Computed values

compound; case; functional; remark; result
gas-phase abstraction Ir(EtCp)(cod) + OH → Ir(cyclo[C(CH2CH2)CHCHCHCH])(cod) + H2O; cod: 1,5-cyclooctadiene; transition-state theory with Eckart tunneling on ωB97M-V//ωB97X-D3(BJ); "not checked against measurements; overstated, as the saddle lies below the reactants"; "common logarithm of the limiting high-pressure reaction probability per collision at 100 °C -2.9; common logarithm of the limiting high-pressure reaction probability per collision at 200 °C -3.2; common logarithm of the limiting high-pressure reaction probability per collision at 300 °C -3.4; common logarithm of the limiting high-pressure reaction probability per collision at 400 °C -3.5"
bare Mo(110); "reaction Mo(NMe2)4 → C8H23MoN4* + H* (by C-H scission; Mo(NMe2)4 = tetrakis(dimethylamido)molybdenum) at a full inhibitor layer of butanethiol (bound by BuSH → C4H9S* + ½ H2; 5.9 per nm²), less one molecule per cell,, 1.54 nm² cell, gas at 10 Pa"; transition-state theory on rev-vdW-DF2//r²SCAN+rVV10; "not checked against measurements; a higher saddle may lie on the way; an unconfirmed saddle; with estimated vibrations"; log10 of the reaction probability at 250 °C -39.0
gas-phase ligand-exchange reaction ZrF4 + Si2H6 → ZrHF3 + SiH3SiH2F; -; transition-state theory with Eckart tunneling on ωB97M-V//ωB97X-D3(BJ); not checked against measurements; "common logarithm of the limiting high-pressure reaction probability per collision at 100 °C -17.7; common logarithm of the limiting high-pressure reaction probability per collision at 200 °C -15.0; common logarithm of the limiting high-pressure reaction probability per collision at 300 °C -13.2; common logarithm of the limiting high-pressure reaction probability per collision at 400 °C -11.9"
bare Co(0001); "reaction CoCp2 → C10H9Co* + H* (by C-H scission; CoCp2 = bis(cyclopentadienyl)cobalt) at a full inhibitor layer of (dimethylamino)trimethylsilane (bound by SiMe3(NMe2) → SiC5H14N* + ½ H2; 2.0 per nm²), 1.47 nm² cell, gas at 10 Pa"; transition-state theory on rev-vdW-DF2//r²SCAN+rVV10; "not checked against measurements; the inhibitors move aside, over an unknown barrier; with estimated vibrations"; log10 of the reaction probability at 250 °C -2.8
gas-phase reaction MoCl5 + Si(OCH3)(OSiH3)3 → Mo(CH3O)Cl4 + SiCl(OSiH3)3; "second reactant: a molecular model of a methoxy group; surface modeled: silica"; transition-state theory with Eckart tunneling on ωB97M-V//ωB97X-D3(BJ); not checked against measurements; "common logarithm of the limiting high-pressure reaction probability per collision at 100 °C -13.0; common logarithm of the limiting high-pressure reaction probability per collision at 200 °C -12.0; common logarithm of the limiting high-pressure reaction probability per collision at 300 °C -11.3; common logarithm of the limiting high-pressure reaction probability per collision at 400 °C -10.8"
amorphous TiO2 with 4.1 OH per nm²; "reaction [C4H9S]* + MoO2Cl2 → Cl* + [C4H9S]MoO2Cl at a full inhibitor layer of butanethiol (bound by BuSH + OH* → C4H9S* + H2O; 2.7 per nm²), less one molecule per cell,, 1.46 nm² cell, gas at 10 Pa"; transition-state theory on ωB97M-V//r²SCAN+rVV10; "not checked against measurements; no saddle was found; one patch of a glass that a learned potential made; the products lie above the transition state; with estimated vibrations"; log10 of the reaction probability at 400 °C 0.0
abstraction reaction WOF4 + CH3 → WOF3 + CH3F in the gas phase; -; transition-state theory with Eckart tunneling on ωB97M-V//ωB97X-D3(BJ); "not checked against measurements; strong spin-orbit coupling is left out"; "common logarithm of the limiting high-pressure reaction probability per collision at 100 °C -16.3; common logarithm of the limiting high-pressure reaction probability per collision at 200 °C -13.6; common logarithm of the limiting high-pressure reaction probability per collision at 300 °C -11.8; common logarithm of the limiting high-pressure reaction probability per collision at 400 °C -10.5"
gas-phase protolysis Pt(MeCp)(CH3)3 + N2H4 → Pt(NH2NH)(CH3)3 + MeCpH; MeCpH: 1-methylcyclopentadiene; transition-state theory with Eckart tunneling on ωB97M-V//ωB97X-D3(BJ); this method missed its lab check on rates; "common logarithm of the limiting high-pressure reaction probability per collision at 100 °C -22.2; common logarithm of the limiting high-pressure reaction probability per collision at 200 °C -18.8; common logarithm of the limiting high-pressure reaction probability per collision at 300 °C -16.5; common logarithm of the limiting high-pressure reaction probability per collision at 400 °C -14.9"
non-crystalline SiO2 with 4.1 surface OH groups per square nanometer; "reaction [C4H9O3P]H* + Hf(NEtMe)4 → [C4H9O3P]Hf(NEtMe)3* + HNEtMe (Hf(NEtMe)4 = tetrakis(ethylmethylamido)hafnium) at a full inhibitor layer of butylphosphonic acid (bound by BuPO3H2 + OH* → PC4H10O3* + H2O; 3.4 per nm²), less one molecule per cell,, 10 Pa gas pressure, 1.45 nm² cell"; transition-state theory on r²SCAN+rVV10; "not checked against measurements; an upper limit; one patch of a glass that a learned potential made; the slab has a lower form; with estimated vibrations"; log10 of the reaction probability at 250 °C 0.0
hydroxylated monoclinic ZrO2 (-111) surface with a bridging OH density of 4.5 nm⁻²; reaction OH* + BuPO3H2 → O2P(OH)Bu* + H2O (BuPO3H2 = butylphosphonic acid), 10 Pa gas pressure, 1.33 nm² cell; transition-state theory on r²SCAN+rVV10; "this method missed its lab check on sticking probabilities; an upper limit; no saddle was found; with estimated vibrations"; log10 of the reaction probability at 250 °C 0.0
gas-phase reaction Ru(C2H5)Cp(CO)2 + SiH(NH2)3 → RuHCp(CO)2 + Si(NH2)3(CH2CH3); "second reactant: a molecular model of a hydride on nitride; surface modeled: silicon nitride"; transition-state theory with Eckart tunneling on ωB97M-V//ωB97X-D3(BJ); "not checked against measurements; part of the path wasn't followed, so the barrier may be higher"; "common logarithm of the limiting high-pressure reaction probability per collision at 100 °C -31.1; common logarithm of the limiting high-pressure reaction probability per collision at 200 °C -25.9; common logarithm of the limiting high-pressure reaction probability per collision at 300 °C -22.5; common logarithm of the limiting high-pressure reaction probability per collision at 400 °C -20.1"
gas-phase reaction Hf(CH3O)(MeCp)2(CH3) + cyclo[CH2SiH2CH2SiH2] → Hf(CH2SiH2CH2SiH2CH3)(CH3O)(MeCp)2; "second reactant: a molecular model of a carbosilane ring of two Si; surface modeled: a low-k organosilicate"; transition-state theory with Eckart tunneling on ωB97M-V//ωB97X-D3(BJ); "not checked against measurements; another of the model's groups binds in the highest saddle, which may lie too low"; "common logarithm of the limiting high-pressure reaction probability per collision at 100 °C -32.5; common logarithm of the limiting high-pressure reaction probability per collision at 200 °C -27.3; common logarithm of the limiting high-pressure reaction probability per collision at 300 °C -23.9; common logarithm of the limiting high-pressure reaction probability per collision at 400 °C -21.4"
protonolysis reaction MoCl5 + (CH3)2NNH2 → Mo(CH3N(CH3)NH)Cl4 + HCl in the gas phase; -; transition-state theory with Eckart tunneling on ωB97M-V//ωB97X-D3(BJ); "this method missed its lab check on rates; overstated, as the saddle lies below the reactants"; "common logarithm of the limiting high-pressure reaction probability per collision at 100 °C -0.5; common logarithm of the limiting high-pressure reaction probability per collision at 200 °C -1.7; common logarithm of the limiting high-pressure reaction probability per collision at 300 °C -2.5; common logarithm of the limiting high-pressure reaction probability per collision at 400 °C -3.1"
gas-phase oxidative addition Ru(PhEt) + CH3OH → RuH(CH3O)(PhEt); PhEt: ethylbenzene; transition-state theory with Eckart tunneling on ωB97M-V//ωB97X-D3(BJ) (ωB97X-V for some structures); "this method missed its lab check on rates; needs a change of spin, so may be far slower; may be far slower at low pressure"; "base-10 logarithm of the high-pressure-limit probability of reaction per collision on the singlet potential energy surface at 100 °C -6.7; base-10 logarithm of the high-pressure-limit probability of reaction per collision on the singlet potential energy surface at 200 °C -6.7; base-10 logarithm of the high-pressure-limit probability of reaction per collision on the singlet potential energy surface at 300 °C -6.6; base-10 logarithm of the high-pressure-limit probability of reaction per collision on the singlet potential energy surface at 400 °C -6.6"
the gas-phase protolysis Ir(MeCp)(chd) + HI → Ir(chd)I + MeCpH; MeCpH: 1-methylcyclopentadiene, chd: 1,3-cyclohexadiene; transition-state theory with Eckart tunneling on ωB97M-V//ωB97X-D3(BJ); this method missed its lab check on rates; "common logarithm of the limiting high-pressure reaction probability per collision at 100 °C -16.5; common logarithm of the limiting high-pressure reaction probability per collision at 200 °C -14.0; common logarithm of the limiting high-pressure reaction probability per collision at 300 °C -12.3; common logarithm of the limiting high-pressure reaction probability per collision at 400 °C -11.2"
4H-SiC(0001) with 1 ML of OH (one atop each surface Si); "reaction O-H* + Hf(NMe2)4 → O-Hf(NMe2)3* + HNMe2 (with further changes of bonds; Hf(NMe2)4 = tetrakis(dimethylamido)hafnium), 10 Pa gas pressure, 0.98 nm² cell"; transition-state theory on r²SCAN+rVV10; "this method missed its lab check on sticking probabilities; no saddle was found; on the hexagonally stacked one of this polytype's two terraces"; log10 of the reaction probability at 250 °C -0.4
MoI4 + SiH4 → Mo(SiH3)I3 + HI (silylation, gas phase); -; transition-state theory with Eckart tunneling on ωB97M-V//ωB97X-D3(BJ); not checked against measurements; "common logarithm of the limiting high-pressure reaction probability per collision at 100 °C -20.3; common logarithm of the limiting high-pressure reaction probability per collision at 200 °C -16.5; common logarithm of the limiting high-pressure reaction probability per collision at 300 °C -14.0; common logarithm of the limiting high-pressure reaction probability per collision at 400 °C -12.3"
gas-phase oxidative addition of SiH2Cl2 to Ru(CO)4 to form Ru(SiH2Cl)Cl(CO)4; -; transition-state theory with Eckart tunneling on ωB97M-V//ωB97X-D3(BJ); "this method missed its lab check on rates; overstated, as the saddle lies below the reactants; may be far slower at low pressure"; "common logarithm of the limiting high-pressure reaction probability per collision at 100 °C -4.8; common logarithm of the limiting high-pressure reaction probability per collision at 200 °C -5.1; common logarithm of the limiting high-pressure reaction probability per collision at 300 °C -5.2; common logarithm of the limiting high-pressure reaction probability per collision at 400 °C -5.3"
Cu2O(100) with 5.6 bridging OH per nm² (a model of copper's native oxide); reaction O-H* + TiCl4 → O-TiCl3* + HCl, 1.43 nm² cell, gas at 10 Pa; transition-state theory on HSE06-D3(BJ)//r²SCAN+rVV10; "r2SCAN+rVV10 missed its lab check on sticking probabilities; with estimated vibrations"; log10 of the reaction probability at 250 °C 0.0
protonolysis reaction TaCl5 + CH3CH(CH3)OH → Ta(CH3CH(CH3)O)Cl4 + HCl in the gas phase; -; transition-state theory with Eckart tunneling on ωB97M-V//ωB97X-D3(BJ); "this method missed its lab check on rates; overstated, as the saddle lies below the reactants"; "common logarithm of the limiting high-pressure reaction probability per collision at 100 °C -3.4; common logarithm of the limiting high-pressure reaction probability per collision at 200 °C -3.9; common logarithm of the limiting high-pressure reaction probability per collision at 300 °C -4.3; common logarithm of the limiting high-pressure reaction probability per collision at 400 °C -4.5"
non-crystalline Ta2O5 with 4.7 surface OH groups per square nanometer; reaction MoCl5 → MoCl4* + Cl* (with one of the surface's O pulled off it and onto the Mo in the product's settled form), 10 Pa gas pressure, 1.27 nm² cell; transition-state theory on r²SCAN+rVV10; "this method missed its lab check on sticking probabilities; a higher saddle may lie on the way; an upper limit; no saddle was found; one patch of a glass that a learned potential made; other bonds change too; the slab has a lower form"; log10 of the reaction probability at 250 °C 0.0
amorphous Al2O3 with 7.2 OH per nm²; "reaction [C4H12NSi]* + Mo(C6H6)2 → [C4H12NSi]Mo(C6H6)* + C6H6 at a full inhibitor layer of bis(dimethylamino)dimethylsilane (bound by SiMe2(NMe2)2 + H* → SiC4H12N* + C2H7N; 1.8 per nm²), 1.11 nm² cell, gas at 10 Pa"; transition-state theory on HSE06-D3(BJ)//r²SCAN+rVV10; "not checked against measurements; a structure isn't fully relaxed; from a constrained structure, not a true saddle; one patch of a glass that a learned potential made; the slab has a lower form; the true top may be higher; with estimated vibrations"; log10 of the reaction probability at 250 °C -22.5
clean ruthenium (0001) surface; "reaction MoO2Cl2 → MoO2Cl* + Cl* at a full inhibitor layer of bis(dimethylamino)dimethylsilane (bound by SiMe2(NMe2)2 → SiC6H17N2* + ½ H2; 1.9 per nm²), less one molecule per cell,, 10 Pa gas pressure, 1.57 nm² cell"; transition-state theory on rev-vdW-DF2//r²SCAN+rVV10; "not checked against measurements; an upper limit; with estimated vibrations"; log10 of the reaction probability at 400 °C 0.0
the gas-phase ligand exchange Ru(EtCp)(dmpd) + Al(CH3)3 → Ru(EtCp)(CH3) + Al(dmpd)(CH3)2; dmpd: 2,4-dimethylpentadienyl; transition-state theory with Eckart tunneling on ωB97M-V//ωB97X-D3(BJ); "not checked against measurements; in ωB97M-V at 300 °C it's limited by the products' separation, so only an upper bound"; "common logarithm of the limiting high-pressure reaction probability per collision at 100 °C -34.2; common logarithm of the limiting high-pressure reaction probability per collision at 200 °C -26.5; common logarithm of the limiting high-pressure reaction probability per collision at 300 °C -21.4; common logarithm of the limiting high-pressure reaction probability per collision at 400 °C -17.8"
clean silicon (100) surface with p(2×2) ordering of buckled dimers; reaction SnCl4 → SnCl3* + Cl*, 10 Pa gas pressure, 1.18 nm² cell; transition-state theory on r²SCAN+rVV10; "this method missed its lab check on sticking probabilities; a lower, reacted state exists; an upper limit; no saddle was found"; log10 of the reaction probability at 250 °C 0.0
clean TiN(100); reaction Hf(NO3)4 → HfN3O9* + NO3* (in which further bonds part too), 10 Pa gas pressure, 1.16 nm² cell; transition-state theory on optB88-vdW//r²SCAN+rVV10; "r2SCAN+rVV10 missed its lab check on sticking probabilities; a lower, reacted state exists; an upper limit; no saddle was found"; log10 of the reaction probability at 250 °C 0.0
gas-phase reaction MoH2Cp2 + SiH3NHSiH3 → MoH(N(SiH3)2)Cp2 + H2; "second reactant: a molecular model of an imide bridge; surface modeled: silicon nitride"; transition-state theory with Eckart tunneling on ωB97M-V//ωB97X-D3(BJ); not checked against measurements; "common logarithm of the limiting high-pressure reaction probability per collision at 100 °C -37.6; common logarithm of the limiting high-pressure reaction probability per collision at 200 °C -30.8; common logarithm of the limiting high-pressure reaction probability per collision at 300 °C -26.4; common logarithm of the limiting high-pressure reaction probability per collision at 400 °C -23.2"
the gas-phase ligand exchange TaCl5 + Si2H6 → TaHCl4 + SiH3SiH2Cl; -; transition-state theory with Eckart tunneling on ωB97M-V//ωB97X-D3(BJ); not checked against measurements; "common logarithm of the limiting high-pressure reaction probability per collision at 100 °C -15.4; common logarithm of the limiting high-pressure reaction probability per collision at 200 °C -13.1; common logarithm of the limiting high-pressure reaction probability per collision at 300 °C -11.7; common logarithm of the limiting high-pressure reaction probability per collision at 400 °C -10.7"
gas-phase protolysis RuCp2 + N2H4 → Ru(NH2NH)Cp + CpH; -; transition-state theory with Eckart tunneling on ωB97M-V//ωB97X-D3(BJ); "this method missed its lab check on rates; part of the path wasn't followed, so the barrier may be higher"; "common logarithm of the limiting high-pressure reaction probability per collision at 100 °C -32.7; common logarithm of the limiting high-pressure reaction probability per collision at 200 °C -26.8; common logarithm of the limiting high-pressure reaction probability per collision at 300 °C -22.9; common logarithm of the limiting high-pressure reaction probability per collision at 400 °C -20.1"
gas-phase reaction HF + Si(OCH3)(OSiH3)3 → CH3OH + SiF(OSiH3)3; "second reactant: a molecular model of a methoxy group; surface modeled: silica"; transition-state theory with Eckart tunneling on ωB97M-V//ωB97X-D3(BJ); not checked against measurements; "common logarithm of the limiting high-pressure reaction probability per collision at 100 °C -12.7; common logarithm of the limiting high-pressure reaction probability per collision at 200 °C -11.2; common logarithm of the limiting high-pressure reaction probability per collision at 300 °C -10.1; common logarithm of the limiting high-pressure reaction probability per collision at 400 °C -9.4"
gas-phase protolysis Si(CH3)3(N(CH3)2) + N2H4 → Si(CH3)3(NHNH2) + HN(CH3)2; -; transition-state theory with Eckart tunneling on ωB97M-V//ωB97X-D3(BJ); this method missed its lab check on rates; "common logarithm of the limiting high-pressure reaction probability per collision at 100 °C -23.7; common logarithm of the limiting high-pressure reaction probability per collision at 200 °C -20.0; common logarithm of the limiting high-pressure reaction probability per collision at 300 °C -17.6; common logarithm of the limiting high-pressure reaction probability per collision at 400 °C -15.8"
gas-phase reaction Hf(CH3O)3Cp + cyclo[NHSiH2NHSiH2] → Hf(cyclo[NSiH2NHSiH2])(CH3O)3 + CpH; "second reactant: a molecular model of a silazane ring of two Si; surface modeled: silicon nitride"; transition-state theory with Eckart tunneling on ωB97M-V//ωB97X-D3(BJ); "not checked against measurements; a structure keeps a stray imaginary mode"; "common logarithm of the limiting high-pressure reaction probability per collision at 100 °C -19.6; common logarithm of the limiting high-pressure reaction probability per collision at 200 °C -16.8; common logarithm of the limiting high-pressure reaction probability per collision at 300 °C -15.0; common logarithm of the limiting high-pressure reaction probability per collision at 400 °C -13.7"